* Na₂CuBr₄ (space group #65): PET-OMat-S (machine-learned potential) (remark: without LO-TO splitting) maximum zone-center phonon frequency (no LO-TO splitting) 208 cm⁻¹
* Rb₃AlF₆ (space group #139): PET-MAD-S 1.6 (machine-learned potential) formation energy from the elements -3.36 eV/atom
* Ga2Hf2O7 (space group C2/m): DFT (r2SCAN) harmonic mean of the directional hole effective masses 1.754 m_0
* Ga3AlBSb5 (space group R3m): DFT (PBEsol) elastic modulus C33 125.4 GPa, elastic modulus C44 30.20 GPa, Hill-averaged Poisson ratio 0.258, Vickers hardness H_V from an empirical formula 5.034 GPa, aggregate compressional wave velocity V_P 4.363 km s⁻¹, transverse sound velocity v_t of the polycrystalline aggregate 2.493 km s⁻¹
* MnAg₄Sn (space group #160): BEEF-vdW N(E) within ~0.4 eV of E_F 0.346 states/eV per atom, largest single-site spin moment (m_max) 4.192 μ_B
* Y₃RuSn₃Ge₂ (space group #189), uniaxially strained by +1.5% along [1-100]: SG4 N(E) within ~0.2 eV of E_F 0.525 states/eV per atom
* perovskite KMgF₃: DFT (PBEsol) ρ_calc 3.143 g cm⁻³, ⟨d_NN⟩ 2.161 Å, lattice parameter a 3.992 Å, mean distance between the magnesium site and the 6 closest atoms 1.996 Å; vs measured: density 3.15 g/cm³ (perovskite), a = 3.973 Å (perovskite, pseudocubic one-formula cell)
* Zr₂IrNi (space group #38), constrained to the Zr₂CoNi lattice: DFT (PBEsol) N(E) within ~0.2 eV of E_F 0.707 states/eV per atom, average Fermi velocity 3.624 10⁵ m/s